Calculated properties

Calculations on the reaction H2* → 2 H* on Al-terminated RuAl(100) precovered with 7.4 Al per nm² (A = 1.07 nm²) with RPBE//rev-vdW-DF2 (remark: a stray imaginary mode, so a lower structure may lie near) yield an activation barrier from the adsorbed reactant of 0.81 eV.
Calculations on an In atom (with a share of the trapped electrons; neighbours O at 2.16, 2.16, 2.21 and 2.28 Å; nearest metal In at 3.07 Å; 2.03 Å from the defect) at an O vacancy (charge 0; the missing O was bonded to 3 In and 1 Ga; nearest metals In at 1.8 Å, In at 2.0 Å, In at 2.2 Å, Ga at 2.4 Å and Ga at 3.3 Å) in glassy InGaZnO4 with DFT (r2SCAN) (remark: such values missed their lab check, which had only other elements; a learned potential made the glass; the sign means little, as η is near 1) yield a quadrupole coupling C_Q of ¹¹⁵In of 213 MHz and a field-gradient asymmetry η of 0.86.
With LAK on r2SCAN geometries, we obtain for the O atom (of those within 4 Å) whose 1s level changes most at interstitial H (charge -1) in amorphous indium gallium zinc oxide with an atomic ratio of In:Ga:Zn = 4:1:1 (remark: such values missed their lab check; a learned potential made the glass; some sites aren't minima in HSE06; some sites include a lasting rearrangement of the glass; most sites probably have a lower form) a size of the quadrupole coupling C_Q of ¹⁷O (mean over 16 sites) of 3.28 MHz, a size of the quadrupole coupling C_Q of ¹⁷O (lowest of 16 sites) of 1.51 MHz, a size of the quadrupole coupling C_Q of ¹⁷O (highest of 16 sites) of 5.89 MHz, a scatter (1σ) of the size of the quadrupole coupling C_Q of ¹⁷O (over 16 sites) of 1.40 MHz, a size of the quadrupole coupling C_Q of ¹⁷O (mean over the 3 sites where it's bonded to 2 In and 1 Zn) of 2.91 MHz and a size of the quadrupole coupling C_Q of ¹⁷O (mean over the 3 sites where it's bonded to 4 In) of 2.49 MHz.
With DFT (PBEsol), we obtain for Ga solute substituting for Al at the edge dislocation with Burgers vector 1/2⟨110⟩ in cubic aluminum (Al) (Fm-3m) (b = 1/2⟨110⟩, line direction ⟨112⟩, slip plane (111), defect spacing of 9.8 Å along the line) (remark: the same calculation in r2SCAN missed its lab check) a binding energy to the dislocation (positive if they attract) of 0.09 eV.
With transition-state theory on rev-vdW-DF2//r2SCAN+rVV10, we obtain for HfCl4 adsorbed on a full inhibitor layer of bis(dimethylamino)dimethylsilane (bound by SiMe2(NMe2)2 → SiC6H17N2* + ½ H2; 2.0 per nm²), less one molecule per cell, on clean Mo(110) surface (supercell area of 1.54 nm²) (remark: not checked against measurements; with estimated vibrations) a Arrhenius activation energy of molecular desorption (250 °C) of 2.54 eV, a log10 of the rate constant of molecular desorption in s⁻¹ (150 °C) of -13.1, a log10 of the rate constant of molecular desorption in s⁻¹ (250 °C) of -7.3 and a log10 of the rate constant of molecular desorption in s⁻¹ (350 °C) of -3.4.
Calculations on the wet-etch step in which aqueous HF2⁻ cleaves the Si-Si bond of SiH2-SiH2 in the SiH2(SiH2)4 ring representing amorphous silicon (3 additional explicit water molecules, 1 M etchant, associative mechanism) with ωB97M-V/SMD//B3LYP-D4 (remark: this method missed its lab check; no saddle was found, so a constrained structure stands in for it) yield a Gibbs energy of the third transition state relative to the separated reactants (Si-F forms and 2 H transfers, 25 °C) of 78.3 kJ/mol.
Calculations on InP(110) (initially clean) + 0.7 HF(ads) per nm² (cell area 1.47 nm²) with HSE06//r2SCAN+rVV10 (remark: r2SCAN+rVV10 missed its lab check on level shifts) yield a shift of the vacuum level from the unmodified surface (against the potential deep in the slab) of 0.28 eV.
With LAK on r2SCAN geometries, we obtain for an O atom (bonded to 3 In and 1 Ga; 3.47 Å from the defect) at interstitial H (charge -1; as H on metal; nearest metals In at 1.8 Å, In at 2.1 Å, In at 2.9 Å, In at 2.9 Å and In at 3.2 Å) in amorphous indium gallium zinc oxide with an atomic ratio of In:Ga:Zn = 10:1:1 (remark: such values missed their lab check; a learned potential made the glass; usually not the lowest form at this charge) a quadrupole coupling C_Q of ¹⁷O of 2.81 MHz.